First-principles data

A two-dimensional crystal of Ge2S3Te (in-plane strain: -1.6%, biaxial) was studied in PET-OMAD-S (machine-learned potential), where its energy relative to the unstrained cell equals 5.953 meV/atom and its mean in-plane stress, positive in tension equals -1.779 N/m.

Ca5B3O9F (Cm) (+6.75% shear strain between [100] and [010]) was studied in DFT (r2SCAN), where its mean distance to the nearest neighbour equals 1.688 Å, its shortest distance from F to its first shell of neighbours equals 2.317 Å and its longest distance from F to its first shell of neighbours equals 2.467 Å.

Within r²SCAN+D3(BJ), AlGa3S4I4 (Cm) (remark: doubtful) is found to have a mean electron mass of 0.41 m_e.

Ti2Ag5 (R-3m) was studied in MACE-MPA-0 (machine-learned potential) (remark: without LO-TO splitting), where its top optical phonon equals 256 cm-1.